Simulation summary

V_P in Be2SnGeP4 (I-4) was studied in r²SCAN with HSE06 band edges, where its number of unpaired electrons in the +1 charge state equals 0.00, its number of unpaired electrons in the 0 charge state equals 1 and its number of unpaired electrons in the -1 charge state equals 0.00.